antipolar orthorhombic (Pbca) Hf₀.₅Zr₀.₅O₂ doped with 3.12 cat.% Sr, charge-compensated by oxygen vacancies on 1.56% of the O sites, in-plane cell vectors of the polar phase's (111) plane scaled by +2% biaxial strain, own orientation of lowest energy, one special quasi-random Zr₁₆Hf₁₅SrO₆₃ cell by PBEsol (remark: not checked against measurements) => minimum pseudocubic lattice parameter 5.075 Å, intermediate pseudocubic lattice constant 5.121 Å, largest pseudocubic lattice parameter 5.292 Å
monoclinic (P21/c) Hf0.5Zr0.5O2 with C on 3.12% of the anion sites and compensating vacancies on 3.12% of the O sites, stress-free, one quasi-random Hf16Zr16C2O60 cell by LDA (remark: not checked against measurements) => minimum pseudocubic lattice parameter 5.082 Å, intermediate pseudocubic lattice constant 5.164 Å, largest pseudocubic lattice parameter 5.245 Å
antipolar orthorhombic (Pbca) ZrO2 with Tm on 18.8% of the cation sites and compensating vacancies on 4.69% of the O sites, stress-free, one quasi-random Zr26Tm6O61 cell by r²SCAN+rVV10 (remark: not checked against measurements; a more distorted form of the stress-free antipolar phase is lower) => minimum pseudocubic lattice parameter 5.124 Å, intermediate pseudocubic lattice constant 5.130 Å, largest pseudocubic lattice parameter 5.236 Å
monoclinic (P21/c) Hf0.5Zr0.5O2 with La on 12.5% of the cation sites and Mo on 6.25% of the cation sites, stress-free, one quasi-random Hf13Zr13La4Mo2O64 cell by PBEsol (remark: not checked against measurements; the monoclinic phase is strongly distorted) => minimum pseudocubic lattice parameter 5.166 Å, intermediate pseudocubic lattice constant 5.200 Å, largest pseudocubic lattice parameter 5.443 Å